Computed values

1. Bi2 Na3 Sb1 Sr3 (space group P-62m): r2SCAN+rVV10 hole mass (in the ab plane) 1.4 m_e, hole mass (along c) 0.16 m_e
2. Ag1 F2 I1 O2 (space group Cmcm): r2SCAN+rVV10 hole mass (along b) 1.2 m_e, hole mass (along c) 10 m_e, hole mass (along a) 11 m_e
3. Cs1 K1 Se3 Ti1 (space group C2/m): r2SCAN+rVV10 hole mass (at 5° from the normal to the bc plane) 2.0 m_e, hole mass (at 5° from c) 4.0 m_e, hole mass (along b) 18 m_e
4. KBaVF6 (space group P3m1): r2SCAN+U hole mass (in the ab plane) 13 m_e
5. Mg1 O4 W1 (space group I4<sub>1</sub>/amd): r2SCAN hole mass (in the ab plane) 5.9 m_e, hole mass (along c) 2.8 m_e
6. Bi2 Ca1 Mg1 Na2 (space group Pmc2<sub>1</sub>): r2SCAN+rVV10 hole mass (along c) 0.12 m_e, hole mass (along b) 0.73 m_e, hole mass (along a) 1.5 m_e
7. C<sub>12</sub>H<sub>12</sub>CaN<sub>2</sub>O<sub>8</sub> (space group P2<sub>1</sub>/c): r2SCAN+rVV10 hole mass (at 4° from c) 9.5 m_e, hole mass (at 4° from the normal to the bc plane) 22 m_e
8. Ca4 Mg1 Se5 (space group R-3m): r2SCAN+rVV10 hole mass (in the ab plane) 0.97 m_e, hole mass (along c) 0.57 m_e
9. CmO(OH) (space group P21/m): r2SCAN hole mass (along a) 3.4 m_e, hole mass (along b) 22 m_e, hole mass (normal to the ab plane) 23 m_e
10. Al1 Ga1 Mg1 Se4 (space group I-4): r2SCAN+rVV10 hole mass (in the ab plane) 1.8 m_e, hole mass (along c) 1.3 m_e
11. Au1 Bi1 Cl6 Rb1 (space group C2): r2SCAN+rVV10 hole mass (along b) 12 m_e, hole mass (at 12° from [101]) 23 m_e, hole mass (at 16° from [10−1]) 44 m_e
12. Ag1 Cl8 Li2 Th1 (space group P-1): r2SCAN+rVV10 hole mass (at 3° from [1−10]) 2.2 m_e, hole mass (at 4° from [11−1]) 7.1 m_e
13. LiNbO3-type ZnSnO<sub>3</sub>: r2SCAN hole mass (in the ab plane) 2.8 m_e, hole mass (along c) 6.3 m_e
14. Br2 Cl1 Na1 Sr1 (space group Cmcm): r2SCAN+rVV10 hole mass (along c) 1.0 m_e, hole mass (along b) 3.4 m_e, hole mass (along a) 5.2 m_e
15. PbSiH2F8 (space group C2/m): r2SCAN+rVV10 hole mass (along c) 0.48 m_e, hole mass (along b) 4.1 m_e
16. C<sub>10</sub>H<sub>10</sub>BrNO<sub>3</sub>S (space group P-1): r2SCAN+rVV10 hole mass (at 5° from [1−10]) 7.3 m_e, hole mass (at 12° from the normal to the ab plane) 21 m_e